DFT results

r2SCAN gives the (100) surface of Ti3PdAl2 (space group Cmmm) (5.7 Å film) a DOS near E$_{F}$ (about ±0.2 eV) of 1.115 states/eV per atom.
AM05+U predicts that V$_{2}$Ta$_{3}$N$_{5}$ (space group P$\bar{6}$m2) has a DOS near E$_{F}$ (about ±0.4 eV) of 0.121 states/eV per atom.
TASK predicts that a sheet of Ta2BSe2 (space group R-3m) (3 layers) has a DOS near E$_{F}$ (about ±0.2 eV) of 0.272 states/eV per atom.
r2SCAN gives VCoO$_{4}$(100) surface (space group Cmcm) (film thickness 8.1 Å) an electron affinity of 6.04 eV.
r2SCAN gives Al$_{2}$InBAs$_{4}$(11$\bar{2}$0) surface (space group R3m) (film thickness 5.9 Å) a VBM depth below vacuum of 4.78 eV.
PBE0 gives a neutral Ta vacancy (VTa) in silver tantalate (space group R$\bar{3}$c) (40-site supercell) a calculated largest energy gap near the Fermi level of 1.847 eV, a calculated E$_{LUMO}$ − E$_{HOMO}$ of 1.548 eV, a net spin magnetisation per cell of 1 Bohr magnetons and a max. atomic spin moment m$_{s}$ of 0.427 Bohr magnetons.
r2SCAN gives Mn replacing Ni (MnNi) in GaNi$_{2}$Sc$_{3}$ (space group P4/mmm) (1 out of 8) a lattice constant a of 3.201 Å, a unit cell dimension c of 9.718 Å, a ⟨d$_{NN}$⟩ (dopant site, 8-fold coordination) of 2.731 Å and a relative change in volume per atom of -0.173 %.
LDA gives PtCo$_{6}$Nb$_{5}$ (space group Immm) a DOS near E$_{F}$ (about ±0.4 eV) of 1.102 states/eV per atom.